Computed values

CuNi₂Ge₄ (space group R3̄m) by r²SCAN => unscreened Drude plasma frequency ħω_p 6.12 eV, minimum unscreened plasma energy over polarizations 4.55 eV, lowest plasmon energy 17.70 eV, −ε_1/ε_2 at 633 nm 0.25, percentage of solar radiation absorbed by an opaque slab 34 %, luminous transmittance T_lum for a 10 nm thin film 21 %